Pd5SnSi (P4/mmm) was studied in OFR2, where its density of states within about 0.2 eV of the Fermi energy equals 0.145 states/eV per atom.